Computed values

At the optB88-vdW//rev-vdW-DF2 level, the reaction Ru(Me-amd)(CO)* → Ru(CO)* + Me-amd* on Ru(0001) precovered with 9.8 O per nm² (1.02 nm² cell, Me-amd: N,N'-dimethylacetamidinate) (remark: the same calculation in rev-vdW-DF2 missed its lab check on clean surfaces' barriers; DFT didn't follow the whole path) shows a forward barrier E_a,fwd, referenced to the adsorbed reactant of 1.16 eV and an activation barrier for the back reaction starting from separately adsorbed products of 1.00 eV.

According to r2SCAN+rVV10, the reaction N(surface) + 3/2 Cl2(g) → 3 Cl(surface) + 1/2 N2(g) on GaN(10-10), bare before modification, with each of 3.0 N per nm² replaced by 3 Cl (surface unit cell of 0.99 nm²) (remark: not checked against measurements; a rebuilt layer, which a real surface needn't reach) has a mean reaction energy between zero coverage and this coverage of -5.76 eV.

According to LAK ΔSCF on r2SCAN geometries, an amorphous oxide with a metal composition of In:Ga:Zn = 3:2:1 (defect-free, melt-quenched sample 2) (remark: such values missed their lab check; a learned potential made the glass) has a change in the site-averaged binding-energy spacing ΔE_B(O 1s − In 3d) on going from crystalline In₂O₃ to the sample of 0.01 eV, a Δ[E_B(O 1s) − E_B(Ga 2p)] (mean binding energies, relative to crystalline β-Ga₂O₃) of -0.31 eV and a change in the site-averaged binding-energy spacing ΔE_B(O 1s − Zn 2p) on going from crystalline ZnO to the sample of -0.36 eV.

According to r²SCAN, a complex of a substitutional Ge impurity at the Si site and the O self-interstitial in α-quartz SiO₂ in No. 154 (charge +2, C1 symmetry, local vibrational mode: the only one, mainly a stretch of O-O) has a KE(defect O)/KE(mode) of 0.50, a fractional contribution to the kinetic energy of the mode from one oxygen atom located 1.22 Å from the defect oxygen of 0.49 and a polar angle θ of the displacement relative to c (defect O) of 77 degrees.

At the RPBE ΔSCF on r2SCAN+rVV10 geometries level, a surface Mo atom (bonded to 10 Mo, and to 3 C of the adsorbate; level with the adsorbate-free surface's top heavy atom) beside intact adsorbed PhSH on bare Mo(110) slab (coverage 0.89 × 10¹⁴ cm⁻²) (remark: its lab check passed, but had no case like this; at best metastable, as a reacted form is lower) shows a Mo 3d5/2 BE (vs. E_F, one-point calibration to experiment) of 227.70 eV and a ΔBE(Mo 3d5/2) vs. the substrate peak of -0.20 eV.

According to r2SCAN on HSE06 geometries, the Fe interstitial in monoclinic HfO₂ (charge +1, spin 3/2, about Ci symmetry, nucleus: O with 1 Fe at 2.01 Å and 3 Hf at 2.09 to 2.18 Å, 2.01 Å from the atom with the most spin, mean of 2 alike) has a net unpaired spin inside the atomic Voronoi polyhedron of 0.052 electrons.

At the HSE06 on r2SCAN geometries level, an O atom (bonded to 1 Ga and 2 Zn; 1.82 Å from the defect) at interstitial H (charge -1; as a hydroxyl; nearest metals Ga at 2.3 Å, Ga at 2.3 Å, Zn at 2.4 Å, Zn at 2.5 Å and In at 3.2 Å) in amorphous InGaZnO₄ cooled from the melt at 270 K/ps (remark: such values missed their lab check; a learned potential made the glass; metals trap two of the electrons, and in HSE06 such forms are almost never as stable as charge +1; includes a lasting rearrangement of the glass) shows a ¹⁷O C_Q of 5.11 MHz.

At the r²SCAN level, P42/nmc tetragonal HfO₂, Al on 6.25% of cation sites, compensating O vacancies on 1.56% of O sites (ε_xx = ε_yy = -2% referred to the polar phase's (001) plane, this phase's own lowest-energy orientation, one SQS realization, Hf₃₀Al₂O₆₃) (remark: not checked against measurements; the tetragonal cell is distorted, and is tetragonal only on average) shows a shortest lattice parameter of the pseudocubic cell of 4.910 Å, an intermediate pseudocubic lattice constant of 5.139 Å and a max(a_pc, b_pc, c_pc) of 5.211 Å.

According to r²SCAN, an ordered alloy with Zn on 1 of 8 Al sites in AlN in P63mc (wurtzite structure, neutral Al7ZnN8 cell of symmetry P3m1, in shear on (10-10) along [-12-10], other stresses relaxed) has a stored elastic energy under 21% shear deformation of 132.7 meV/atom, a stored elastic energy under 23.3% shear deformation of 158.5 meV/atom, a stored elastic energy under 24.5% shear deformation of 172.7 meV/atom, a stored elastic energy under 26.2% shear deformation of 192.5 meV/atom and a stored elastic energy under 28% shear deformation of 211.5 meV/atom.

According to LAK on r2SCAN geometries, an O atom (bonded to 2 In and 2 Zn at 2.01 to 2.25 Å) in amorphous oxide with a metal composition of In:Ga:Zn = 1:3:6 (defect-free, melt-quenched sample 4) (remark: such values missed their lab check; a learned potential made the glass) has a ¹⁷O C_Q of -1.44 MHz.

At the ωB97M-V//ωB97X-D3(BJ) level, the gas-phase dissociation TaCl2(NMe2) → TaCl2 + NMe2 (remark: not checked against measurements; a ground state's spin is unsure; spin-contaminated) shows a dissociation energy at 0 K of 4.10 eV.

At the r²SCAN level, Zn-site Mn at the (11-20) prism-plane stacking fault in ZnO in No. 186 (R = 1/2[1-101], q = 0) (remark: not checked against measurements) shows a segregation energy at the site closest to the fault plane (negative = bound) of -0.072 eV.